DFT results

rev-vdW-DF2 run on TiCpCl3 adsorbed on Si-terminated C54-TiSi2(111) precovered with 8.8 Si per nm², 1.36 nm² cell finished: longest titanium-carbon bond length in the adsorbate = 2.37 Å, C-C bond length of the adsorbed species = 1.42 Å, longest titanium-chlorine bond length in the adsorbate = 2.24 Å